{"formula": "a-InGaZnO4 obtained at a quenching rate of 3 K ps⁻¹", "case": "O atom (bonded to 1 In, 1 Ga and 1 Zn; to 1 In, 2 Ga and 1 Zn without the defect; 2.71 Å from the defect) at interstitial H (charge -1; as a hydroxyl; nearest metals Ga at 2.4 Å, Ga at 2.5 Å, Zn at 2.5 Å, Ga at 2.6 Å and In at 2.7 Å)", "xc": "DFT (r2SCAN)", "remark": "such values missed their lab check; a learned potential made the glass; metals trap two of the electrons, and in HSE06 such forms are almost never as stable as charge +1; includes a lasting rearrangement of the glass", "¹⁷O C_Q [MHz]": 4.61, "EFG tensor asymmetry": 0.38}